Simulation summary

## TiO2 with an amorphous structure, reaction Ti-O + CH3OH → Ti-OCH3 + H-O of one molecule with one Ti-O bond, in the pre-reaction complex at one representative 1.96 Å Ti–O bond, attacked Ti coordinated by 6 O, leaving O by 3 Ti at 99° and 102° to that bond
r2SCAN+rVV10 results
remark: a learned potential made the glass; other bonds change too
distance from the attacked Ti to the leaving O: 1.92 Å
distance from the attacked Ti to the molecule's O: 4.41 Å
distance from the molecule's O to the transferred H: 0.98 Å
distance from the leaving O to the transferred H: 4.16 Å